At the SCAN level, tetragonal ordered Si0.5Ge0.5S2 [I-4, No. 82] (-3% biaxial (100) strain at constant perpendicular cell length) shows a me* of 0.85 mₑ. According to r2SCAN meta-GGA, hexagonal Ru2Ta [P6_422, No. 181] (external pressure of 6 GPa) has a density of electronic states g(E) within roughly 0.2 eV on either side of the Fermi level of 1.122 states/eV per atom. According to r2SCAN meta-GGA, orthorhombic FeMn5C2 [Pmn2_1, No. 31] (external pressure of 6 GPa) has a lattice parameter a of 6.537 angstrom, a b-axis length of 4.887 angstrom, a cell parameter along the c axis of 4.378 angstrom, a crystallographic density Dx of 8.419 g/cm3, a mean distance to the closest neighbouring atom of 1.949 angstrom and a min. C–1NN distance of 1.925 angstrom. According to r2SCAN+rVV10, orthorhombic Sb2O3 [Pmmn, No. 59] (remark: doubtful: it includes the strain energy of another functional's geometry) has a formation enthalpy of -1.30 eV per atom. Experiment gives Sb2O3 (phase not stated) a formation enthalpy of -167.4 kcal/mol, or -1.452 eV/atom. According to r2SCAN+rVV10, monoclinic C6H10S2 [P2_1/c, No. 14] (+0.75% (001) biaxial strain) (remark: doubtful) has a me* of 0.83 mₑ. At the SevenNet-0 (machine-learned potential) level, tetragonal PdCo2Fe9 [P4/mmm, No. 123] shows a bulk modulus B0 of 240 GPa. According to r2SCAN meta-GGA, CaRuCuSi2 [F222] (F222 order) has a crystallographic density Dx of 5.274 g/cm3, a mean distance to the closest neighbouring atom of 2.498 angstrom, a lattice parameter a of 5.622 angstrom, a b-axis length of 9.969 angstrom and a cell parameter along the c axis of 17.59 angstrom. According to HISS, trigonal BiPd2Te3 [P-3m1, No. 164] has a density of electronic states g(E) within roughly 0.4 eV on either side of the Fermi level of 0.397 states/eV per atom. At the HSE06+BSE level, cubic AlLaF6 [Fm-3m, No. 225] (ε_[110] = +2%, uniaxial) (remark: doubtful) shows a binding energy of the lowest zero-momentum exciton of 2.864 eV, a photon energy of the first optically allowed exciton resonance of 6.529 eV and a 589 nm refractive index with excitonic contributions included of 1.417. At the SevenNet-l3i5 (machine-learned potential) level, tetragonal Hf2Ge [I4/mcm, No. 140] (+1.6% biaxial (110) strain at constant perpendicular cell length) shows an E(ε) − E(0) of 9.537 meV per atom and a ⟨σ∥⟩ (tension positive) of 4.713 GPa. At the DFT (PBEsol) level, hexagonal LuF3 [P6_3/m, No. 176] shows an atomic volume of 12.5 Å^3/atom. According to DFT (PBEsol), TiNb3Co7Cu [R3m] has a formation enthalpy of -0.19 eV per atom.